First-principles data

NiFe, (101) film, about 8 Å thick, with Pt for the outermost Fe by DFT-PBE => mean nearest-neighbour (NN) spacing 2.505 Å, distance between the outermost atomic planes 6.411 Å, nearest-neighbor distance between a substituted site and the rest of the film 2.522 Å
iridium oxide (IrO2) in P42/mnm, neutral vacant oxygen site (Va_O), 24-atom cell, Ir-rich by PET-OMat-S (machine-learned potential) => formation energy 2.2 eV